compound  case  method  remark  In 1s binding energy shift in the initial-state approximation, relative to the In mean in the pristine film [eV]  In 1s binding energy shift in the initial-state approximation, relative to the same atom without the defect [eV]
amorphous In-Ga-Zn oxide (In:Ga:Zn = 10:1:1)  In atom (bonded to 6 O; 3.82 Å from the defect) at interstitial H (charge -1; as H on metal; nearest metals In at 1.8 Å, In at 1.8 Å, In at 3.2 Å, In at 3.3 Å and In at 3.5 Å)  r²SCAN  not checked against measurements; a learned potential made the glass; usually not the lowest form at this charge; includes a lasting rearrangement of the glass; without the cell's charged background, about 0.2 eV higher per unit of positive charge; with the core hole its sign may differ  -0.27  -0.29